| Formula | Space group | System | Theory | Average lateral strain [%] |
|---|---|---|---|---|
| rhombohedral ThBi | #166 | -2% uniaxial strain along [0001] | PBEsol | 1.062 |
| hcp Co | P63/mmc | -2.4% uniaxial strain along [1-100] | PBEsol | 0.753 |
| trigonal Pb₅SnS₃Te₃ | #156 | -1.2% uniaxial strain along [0001] | HSE06 | 0.400 |
| Sn5SSe3Te | I4mm | -1% uniaxial strain along [001] | HSE06 | 0.058 |
| tetragonal Gd₃S₂F₄ | #139 | +1.5% uniaxial strain along [001] | PBEsol | -0.392 |
| rhombohedral Zr₂Mo₂CrC₅ | #160 | +1% uniaxial strain along [0001] | r2SCAN | -0.246 |
| Al2Te3 | I41md | +1.2% uniaxial strain along [110] | HSE06 | -0.463 |
| tetragonal Sc₂VAsO₈ | #82 | +2% uniaxial strain along [001] | HSE06 | -0.425 |